DFT results

We ran DFT (r2SCAN) on NbCuGe (space group P4/nmm) and found that its mass density is 8.61 g/cm3, its energy relative to competing phases is -7 meV per atom, its E$_{coh}$ is 5.07 eV/atom and its total DOS at the Fermi energy is 0.18 per eV per atom.

We ran r2SCAN+U on Li$_3$Ti$_2$V$_3$O$_{10}$ (space group P1) and found that its mass density is 3.91 g/cm3 and its energy relative to competing phases is 45 meV per atom.